First-principles data

When crystalline Si3Ge (P-4m2) with 1.9×10²⁰ cm⁻³ of Ga impurities at 1.56% Ge-site occupancy (ordered alloy, periodic neutral dopants on -42m-symmetry sites, pristine r2SCAN cell) is calculated with r2SCAN meta-GGA (remark: not checked against measurements), the mean NN distance dNN of Ga is 2.381 Å, the distance of Ga from the ideal lattice position is 0.00 Å and the ⟨dNN⟩ of the replaced atom in the pure host is 2.396 Å.